Computed values

- Y2CuAu intermetallic in #225, on the lattice of Y2CuGa: DFT (PBEsol) D(E) averaged from about 0.2 eV below to about 0.2 eV above E_F 0.590 states/eV per atom, avg. Fermi velocity v_F 4.698 10⁵ m/s, direction-averaged Drude plasma frequency 4.391 eV, directionally averaged resistivity–mean free path product 14.46 10⁻¹⁶ Ω m²
- IrAgCu2 intermetallic in #123, at 2.5 GPa: r2SCAN meta-GGA D(E) averaged from about 0.2 eV below to about 0.2 eV above E_F 0.868 states/eV per atom, avg. Fermi velocity v_F 3.623 10⁵ m/s
- CdPb2Sn2Te5 (cadmium lead tin telluride) in #44: r2SCAN meta-GGA D(E) averaged from about 0.2 eV below to about 0.2 eV above E_F 0.048 states/eV per atom
- Ge2Sn in #44: vdW-DF-cx D(E) averaged from about 0.2 eV below to about 0.2 eV above E_F 0.037 states/eV per atom
- WZrC2 in R-3m: r2SCAN+SOC D(E) averaged from about 0.2 eV below to about 0.2 eV above E_F 0.275 states/eV per atom, avg. Fermi velocity v_F 6.103 10⁵ m/s
- Zr6Si2Al in #189, on the lattice of Zr6Ga2Al: SCAN D(E) averaged from about 0.2 eV below to about 0.2 eV above E_F 1.042 states/eV per atom
- Y2LuAlO (yttrium lutetium aluminum oxide) in #123, at 15 GPa: vdW-DF2 D(E) averaged from about 0.2 eV below to about 0.2 eV above E_F 0.533 states/eV per atom
- V2CuCS2 in #156: HSE12s D(E) averaged from about 0.2 eV below to about 0.2 eV above E_F 0.275 states/eV per atom
- SrPd5 in P6/mmm: DFT-LDA D(E) averaged from about 0.2 eV below to about 0.2 eV above E_F 0.864 states/eV per atom
- Mg4AuAl in I422: SCAN D(E) averaged from about 0.2 eV below to about 0.2 eV above E_F 0.330 states/eV per atom
- ordered ZrSSe0.5Te0.5 in #156, +1.5% biaxial strain in the (0001) plane, other dimensions held: LDA (VWN) D(E) averaged from about 0.2 eV below to about 0.2 eV above E_F 0.266 states/eV per atom
- Ta2CuPdAl2 intermetallic in #12: DFT (PBEsol) (remark: doubtful: two programs disagree under PBEsol) D(E) averaged from about 0.2 eV below to about 0.2 eV above E_F 0.673 states/eV per atom
- MnCo intermetallic in #221: r2SCAN meta-GGA D(E) averaged from about 0.2 eV below to about 0.2 eV above E_F 0.752 states/eV per atom, avg. Fermi velocity v_F 3.619 10⁵ m/s, electron spin polarization in an energy window around E_F 83.90 %, largest local spin magnetic moment μ_spin 3.075 Bohr magnetons
- Ca2Cu2PAs in P-6m2, -0.8% uniaxial strain along [1-100]: r2SCAN meta-GGA D(E) averaged from about 0.2 eV below to about 0.2 eV above E_F 0.113 states/eV per atom, energy relative to the unstrained structure 0.667 meV atom⁻¹, uniaxial stress (tension positive) -1.338 GPa
- BaSr2CaPd intermetallic in #123: MS-PBEl D(E) averaged from about 0.2 eV below to about 0.2 eV above E_F 0.840 states/eV per atom
- ordered Ta0.5Nb0.5Mo in #12: WC D(E) averaged from about 0.2 eV below to about 0.2 eV above E_F 0.696 states/eV per atom, avg. Fermi velocity v_F 6.547 10⁵ m/s
- LaEuPo2 in #123, +0.75% shear strain between [001] and [100]: TM D(E) averaged from about 0.2 eV below to about 0.2 eV above E_F 0.512 states/eV per atom, avg. Fermi velocity v_F 5.353 10⁵ m/s, electron spin polarization in an energy window around E_F 21.41 %, largest local spin magnetic moment μ_spin 6.526 Bohr magnetons, energy relative to the unstrained structure 0.071 meV atom⁻¹, τ 0.074 GPa
- SrMgCuZn in R3m: DFT (PBEsol) D(E) averaged from about 0.2 eV below to about 0.2 eV above E_F 0.507 states/eV per atom, avg. Fermi velocity v_F 6.323 10⁵ m/s, shear modulus (VRH average) 17.24 GPa, E_VRH 45.06 GPa, second-order elastic constant C11 84.19 GPa, second-order elastic constant C12 41.45 GPa
- CuAu2AgIn intermetallic in #156: LDA (VWN) D(E) averaged from about 0.2 eV below to about 0.2 eV above E_F 0.299 states/eV per atom
- MgSc2InN (magnesium scandium indium nitride) in #123: DFT (PBEsol) D(E) averaged from about 0.2 eV below to about 0.2 eV above E_F 0.227 states/eV per atom, shear modulus (VRH average) 79.67 GPa, E_VRH 189.9 GPa, second-order elastic constant C11 217.2 GPa, second-order elastic constant C12 54.68 GPa, second-order elastic constant C13 59.04 GPa
- VZn3 intermetallic in #221: DFT-LDA D(E) averaged from about 0.2 eV below to about 0.2 eV above E_F 0.450 states/eV per atom, avg. Fermi velocity v_F 3.878 10⁵ m/s
- Ti2Pd2InGa in P-6m2: OFR2 D(E) averaged from about 0.2 eV below to about 0.2 eV above E_F 0.700 states/eV per atom
- HfAgZn intermetallic in #129: OFR2 D(E) averaged from about 0.2 eV below to about 0.2 eV above E_F 0.496 states/eV per atom
- Sc2GeSb in #166, on the lattice of Sc2SnSb: DFT (PBEsol) D(E) averaged from about 0.2 eV below to about 0.2 eV above E_F 0.582 states/eV per atom, avg. Fermi velocity v_F 4.830 10⁵ m/s